Q: What does HSE06 on r2SCAN geometries give for Ge (Fd-3m) with Sb on 1.56% of the Ge sites (6.8×10²⁰ cm⁻³) (periodic array of neutral dopants, at the undoped r2SCAN lattice, no spin-orbit coupling, conduction band edge taken at L) (remark: not checked against measurements)?
A: The conduction band energy at the Γ point with respect to the CBM in the pristine host is -0.042 eV, the Δ(E<sub>Γ</sub> − E<sub>c</sub>) of the Γ conduction valley on doping is 0.029 eV, the position of the conduction band's Δ minimum (k = 0.81 ΓX) with respect to E<sub>c</sub> before doping is 0.322 eV and the energy shift upon doping of the conduction valley at 0.81 of the Γ–X distance, measured from the band edge is -0.003 eV.

Task: estimate the DFT-r2SCAN result for Ge (Fd-3m) with P on 0.463% of the Ge sites (2.0×10²⁰ cm⁻³) (periodic array of neutral dopants, at the undoped r2SCAN lattice, no spin-orbit coupling, conduction band edge taken at L) (remark: not checked against measurements).
Answer: conduction band energy at the Γ point with respect to the CBM in the pristine host -0.062 eV, Δ(E<sub>Γ</sub> − E<sub>c</sub>) of the Γ conduction valley on doping -0.031 eV, position of the conduction band's Δ minimum (k = 0.81 ΓX) with respect to E<sub>c</sub> before doping 0.346 eV and energy shift upon doping of the conduction valley at 0.81 of the Γ–X distance, measured from the band edge 0.003 eV

Task: estimate the TASK on r2SCAN geometries result for Ge (Fd-3m) with In on 0.463% of the Ge sites (2.0×10²⁰ cm⁻³) (periodic array of neutral dopants, at the undoped r2SCAN lattice, no spin-orbit coupling, conduction band edge taken at L) (remark: not checked against measurements).
Answer: conduction band energy at the Γ point with respect to the CBM in the pristine host -0.077 eV, Δ(E<sub>Γ</sub> − E<sub>c</sub>) of the Γ conduction valley on doping 0.006 eV, position of the conduction band's Δ minimum (k = 0.81 ΓX) with respect to E<sub>c</sub> before doping 0.439 eV and energy shift upon doping of the conduction valley at 0.81 of the Γ–X distance, measured from the band edge -0.008 eV

Q: What does LAK on r2SCAN geometries give for the Fd-3m germanium host with tellurium impurities at 3.12% occupancy of the Ge site (1.4×10²¹ cm⁻³) (neutral dopants arranged periodically, fixed undoped r2SCAN cell, without spin-orbit interaction, E<sub>c</sub> evaluated at L) (remark: not checked against measurements)?
A: The conduction band energy at the Γ point with respect to the CBM in the pristine host is 0.032 eV, the position of the conduction band's Δ minimum (k = 0.81 ΓX) with respect to E<sub>c</sub> before doping is 0.301 eV and the energy shift upon doping of the conduction valley at 0.81 of the Γ–X distance, measured from the band edge is -0.112 eV.

Task: estimate the HSE06 on r2SCAN geometries result for Ge (Fd-3m) with Al on 1.85% of the Ge sites (8.1×10²⁰ cm⁻³) (periodic array of neutral dopants, at the undoped r2SCAN lattice, no spin-orbit coupling, conduction band edge taken at L) (remark: not checked against measurements).
Answer: conduction band energy at the Γ point with respect to the CBM in the pristine host -0.035 eV, Δ(E<sub>Γ</sub> − E<sub>c</sub>) of the Γ conduction valley on doping 0.022 eV, position of the conduction band's Δ minimum (k = 0.81 ΓX) with respect to E<sub>c</sub> before doping 0.318 eV and energy shift upon doping of the conduction valley at 0.81 of the Γ–X distance, measured from the band edge -0.023 eV

Q: What does TASK on r2SCAN geometries give for Fd-3m Ge_(1−x)Sb_x with x = 0.781% (3.4×10²⁰ substitutional Sb atoms per cm³) (neutral dopants arranged periodically, fixed undoped r2SCAN cell, without spin-orbit interaction, E<sub>c</sub> evaluated at L) (remark: not checked against measurements)?
A: The conduction band energy at the Γ point with respect to the CBM in the pristine host is -0.077 eV, the Δ(E<sub>Γ</sub> − E<sub>c</sub>) of the Γ conduction valley on doping is 0.014 eV, the position of the conduction band's Δ minimum (k = 0.81 ΓX) with respect to E<sub>c</sub> before doping is 0.439 eV and the energy shift upon doping of the conduction valley at 0.81 of the Γ–X distance, measured from the band edge is -0.013 eV.

Q: What does LAK on r2SCAN geometries give for Ge (Fd-3m) with Si on 1.85% of the Ge sites (8.1×10²⁰ cm⁻³) (periodic array of neutral dopants, at the undoped r2SCAN lattice, no spin-orbit coupling, conduction band edge taken at L) (remark: not checked against measurements)?
A: The conduction band energy at the Γ point with respect to the CBM in the pristine host is 0.032 eV, the Δ(E<sub>Γ</sub> − E<sub>c</sub>) of the Γ conduction valley on doping is 0.016 eV, the position of the conduction band's Δ minimum (k = 0.81 ΓX) with respect to E<sub>c</sub> before doping is 0.300 eV and the energy shift upon doping of the conduction valley at 0.81 of the Γ–X distance, measured from the band edge is -0.018 eV.

Task: estimate the DFT-r2SCAN result for Fd-3m Ge_(1−x)Sb_x with x = 1.85% (8.1×10²⁰ substitutional Sb atoms per cm³) (neutral dopants arranged periodically, fixed undoped r2SCAN cell, without spin-orbit interaction, E<sub>c</sub> evaluated at L) (remark: not checked against measurements).
Answer: conduction band energy at the Γ point with respect to the CBM in the pristine host -0.062 eV, Δ(E<sub>Γ</sub> − E<sub>c</sub>) of the Γ conduction valley on doping 0.023 eV, position of the conduction band's Δ minimum (k = 0.81 ΓX) with respect to E<sub>c</sub> before doping 0.346 eV and energy shift upon doping of the conduction valley at 0.81 of the Γ–X distance, measured from the band edge -0.019 eV